DFT results

Ga2Al4N5As (space group Cm, no. 8), Al_{Ga}^× (next to 4 N), 24-atom cell | DFT-LDA | density of states within about 0.4 eV of the Fermi level 0.042 states/eV per atom
intermetallic Sr2PdZnAl6 (space group R-3, no. 148) | r²SCAN+SOC | density of states within about 0.4 eV of the Fermi level 0.255 states/eV per atom
potassium niobium ruthenium oxide K2NbRuO6 (space group Fm-3m, no. 225), v_{Ru}^×, 40-atom cell | r2SCAN meta-GGA (remark: doubtful) | density of states within about 0.4 eV of the Fermi level 0.480 states/eV per atom
Na16Ba6N (space group Im-3m) | DFT (PBEsol) | density of states within about 0.4 eV of the Fermi level 0.808 states/eV per atom
intermetallic ZrCoPt2 (space group I4/mmm, no. 139) | r2SCAN meta-GGA | density of states within about 0.4 eV of the Fermi level 0.467 states/eV per atom | spin polarisation near the Fermi level -24.85 % | largest spin moment on one atom 1.874 μB
intermetallic AuIn2 (space group I4/mcm, no. 140) | DFT (PBEsol) | density of states within about 0.4 eV of the Fermi level 0.355 states/eV per atom
AgSbSe3 (space group C2/m) | DFT (PBEsol) | density of states within about 0.4 eV of the Fermi level 0.425 states/eV per atom
platinum palladium nickel silicide PtPd3Ni4Si8 (space group Pm, no. 6), Co_{Ni} (10-fold site), 1 in 8 | BEEF-vdW | density of states within about 0.4 eV of the Fermi level 0.279 states/eV per atom
intermetallic Fe5Al3 (space group Im-3m, no. 229), Pb_{Al}, 1 in 12 | rMS-RPBEl (remark: doubtful: the cells may be in different spin or electronic states, so their differences needn't come from the stated change) | density of states within about 0.4 eV of the Fermi level 0.740 states/eV per atom | spin polarisation near the Fermi level -16.96 % | net spin moment of the cell 15.02 μB | largest spin moment on one atom 2.368 μB
VSe2 (space group P63/mmc) | DFT-LDA | density of states within about 0.4 eV of the Fermi level 0.647 states/eV per atom | spin polarisation near the Fermi level -4.41 % | largest spin moment on one atom 0.703 μB
intermetallic Hf2Ti2Al3 (space group Cmmm, no. 65), Sc_{Hf}, 1 in 8 | HSE06 hybrid DFT | density of states within about 0.4 eV of the Fermi level 0.458 states/eV per atom
ordered Zr2.5Ti2.5Ge3 (space group Amm2, no. 38), v_{Zr}^× (next to 5 Ge, 5 Ti and 5 Zr), 32-atom cell | DFT-LDA | density of states within about 0.4 eV of the Fermi level 0.695 states/eV per atom
intermetallic Pd3In (space group Pm-3m, no. 221), Nb_{In}, 1 in 8 | HSE06 hybrid DFT | density of states within about 0.4 eV of the Fermi level 0.411 states/eV per atom
CuAl2-type AgIn2, Pd_{In}, 1 in 16 | r²SCAN+rVV10 | density of states within about 0.4 eV of the Fermi level 0.369 states/eV per atom
strontium magnesium zinc silicide Sr2MgZn4Si3 (space group P-4m2, no. 115) | DFT (PBEsol) | density of states within about 0.4 eV of the Fermi level 0.256 states/eV per atom
intermetallic CrNi14Cu (space group P4/mmm, no. 123), v_{Ni}^× (site 2 of 5), 32-atom cell | r2SCAN meta-GGA | density of states within about 0.4 eV of the Fermi level 1.129 states/eV per atom | spin polarisation near the Fermi level -45.27 % | net spin moment of the cell 22.81 μB | largest spin moment on one atom 2.644 μB
A15 trichromium silicide, Co_{Cr}, 1 in 24 | DFT (PBEsol) | density of states within about 0.4 eV of the Fermi level 0.772 states/eV per atom
lanthanum indium oxide LaInO (space group P4/nmm, no. 129) | r2SCAN meta-GGA | density of states within about 0.4 eV of the Fermi level 0.407 states/eV per atom
intermetallic Pd7Cu (space group Fm-3m, no. 225), v_{Pd}^× (next to 12 Pd), 32-atom cell | optB88-vdW (remark: doubtful) | density of states within about 0.4 eV of the Fermi level 1.347 states/eV per atom
intermetallic TiWRu3Co3 (space group P4mm, no. 99), Ti_{Co}^× (next to 6 Co, 2 Ru, 2 Ti and 2 W), 32-atom cell | DFT (PBEsol) | density of states within about 0.4 eV of the Fermi level 1.070 states/eV per atom
intermetallic Co4Pt5Ni4 (space group P-1, no. 2), Fe_{Co}, 1 in 8 | r2SCAN meta-GGA | density of states within about 0.4 eV of the Fermi level 0.822 states/eV per atom | spin polarisation near the Fermi level -59.26 % | net spin moment of the cell 27 μB | largest spin moment on one atom 3.221 μB
niobium palladium silicide Nb2PdSi2 (space group P4/mbm, no. 127), Ti_{Nb}, 1 in 12 | r²SCAN+SOC | density of states within about 0.4 eV of the Fermi level 0.525 states/eV per atom
HfAgZn (space group P4/nmm), neutral Hf interstitial, 24-atom cell | r2SCAN meta-GGA | density of states within about 0.4 eV of the Fermi level 0.471 states/eV per atom
intermetallic IrAgCu2Al4 (space group P3m1, no. 156), Ir_{Al}^× (next to 6 Al, 4 Cu and 3 Ir), 32-atom cell | HSE06 hybrid DFT | density of states within about 0.4 eV of the Fermi level 0.234 states/eV per atom
LaB2 (space group P6/mmm) | r2SCAN meta-GGA | density of states within about 0.4 eV of the Fermi level 0.544 states/eV per atom
intermetallic Y9ZrIn6 (space group P1, no. 1), far pair | r2SCAN meta-GGA | density of states within about 0.4 eV of the Fermi level 0.850 states/eV per atom | interaction energy of the pair (negative for attraction) 0.655 eV
Al8C3N4 (space group R-3m, no. 166), Si_{Al} (next to 3 C), 3.12% Si | HISS | density of states within about 0.4 eV of the Fermi level 0.032 states/eV per atom
Zr8C4O (space group P-4m2) | HSE06 hybrid DFT | density of states within about 0.4 eV of the Fermi level 0.370 states/eV per atom
titanium chromium carbide Ti3CrC4 (space group R-3m, no. 166), Sc_{Ti} (site 2 of 2), 1 in 12 | DFT (PBEsol) (remark: doubtful: the cells may differ in a second way, such as a distortion that only some of them made, so their differences needn't come from the stated change) | density of states within about 0.4 eV of the Fermi level 0.372 states/eV per atom | spin polarisation near the Fermi level 6.13 % | net spin moment of the cell 0.993 μB | largest spin moment on one atom 0.316 μB
nickel zinc arsenide NiZnAs (space group F-43m, no. 216), Pd_{Ni}, 1 in 8 | SCAN | density of states within about 0.4 eV of the Fermi level 0.381 states/eV per atom
intermetallic TiCoAl (space group P63/mmc, no. 194) | vdW-DF2 | density of states within about 0.4 eV of the Fermi level 0.394 states/eV per atom
intermetallic Sc5Ga3 (space group C2/m, no. 12), Al_{Ga} (site 2 of 2), 1 in 12 | vdW-DF-C09 | density of states within about 0.4 eV of the Fermi level 0.975 states/eV per atom